DFT results

Q: What does r²SCAN give for Sc4Rh2PdAg intermetallic in R-3m?
A: The absorptive part of the interband relative permittivity at 0.5 eV is 88, the absorptive part of the interband relative permittivity at 0.75 eV is 37, the absorptive part of the interband relative permittivity at 1 eV is 22, the absorptive part of the interband relative permittivity at 1.25 eV is 12, the absorptive part of the interband relative permittivity at 1.5 eV is 9.1 and the absorptive part of the interband relative permittivity at 2 eV is 9.1.